According to DFT-r2SCAN, the Ga(Al) defect (site 2 of 5) in WCrAl10 (P312) (sublattice concentration 1/30) has a substitution energy of 0.49 eV.

At the RPBE level, the (100) surface plane of IrNiSi2 (Pmn2_1) (7.0-Å-thick slab) shows a density of states within about 0.2 eV of the Fermi level of 0.512 states/eV per atom.

According to AM05, SnGe2STe2 (Cm) (remark: doubtful: it includes the strain energy of another functional's geometry) has a formation energy of -0.16 eV per atom.

According to rigid-ion Morse (force field), BaSrZrTiO6 (I-4) (remark: doubtful: the cell and its end members may not have kept one structure) has an energy of mixing from BaSrZr2O6 and BaSrTi2O6 in the I-42m structure of -7.074 meV/atom.

According to DFT-PBE, WMoN (P2/m) has a calculated band gap of 0.00 eV.

According to DFT-PBEsol, ThPt3 (P63/mmc) has a density of states within about 0.4 eV of the Fermi level of 0.276 states/eV per atom, a shear modulus (Hill average) of 49.78 GPa, a Young's modulus (Hill average) of 137.9 GPa, an elastic constant C11 of 302.7 GPa, an elastic constant C12 of 148.4 GPa and an elastic constant C13 of 153.6 GPa.

At the DFT-PBEsol level, the (010) surface of monoclinic NaOH (P21/m) (10.1 Å film) shows an ionization potential of 4.08 eV.

At the PBE+D3 level, the (11-20) surface plane of CdMgSTe (P3m1) (8.6-Å-thick slab) shows an ionization potential of 5.73 eV.

At the optB88-vdW level, the (101) surface of theta-Al2Cu (I4/mcm) (3.7 Å film) shows a surface energy of 1.10 J/m².

At the PBE+D3(BJ) level, a two-dimensional crystal of Sb4S3SeTe2 (Pm) (2-layer) shows a mean distance to the nearest neighbour of 2.780 Å, a height between the outermost atoms of 16.50 Å and a mean spacing of the layers of 9.520 Å.

At the optB88-vdW level, the Ga(Ti) defect in ordered Hf0.5Ti0.5O2 (P2_12_12) (sublattice concentration 1/4) shows a net spin moment of the cell of 1 μB and a largest spin moment on one atom of 0.162 μB.

At the DFT-PBEsol level, the Hf(Ti) defect in TiNiSi2 (Pmmm) (sublattice concentration 1/8) shows a density of states within about 0.4 eV of the Fermi level of 0.500 states/eV per atom.

According to DFT-PBEsol, the (10-10) surface plane of TiS (titanium monosulfide) (P6_3/mmc) (8.3-Å-thick slab) has a mean distance to the nearest neighbour of 2.376 Å, a distance between the film's outermost nuclei of 7.437 Å and a shortest distance between two atoms of 2.317 Å.

At the revPBE level, the (11-20) surface plane of Ga2AsBi (R3m) (6.3-Å-thick slab) shows a work function of 4.30 eV.

According to r2SCAN+rVV10, the In(Sn) defect in ordered Sn0.2Si0.8C (P3m1) (sublattice concentration 1/4) (remark: doubtful: it includes the strain energy of another functional's geometry) has a substitution energy of 0.61 eV.

According to DFT-PBEsol, the (0001) surface plane of Fe3Ni2 (R-3m) (4.0-Å-thick slab) has a net magnetic moment of 1.96 μB per atom.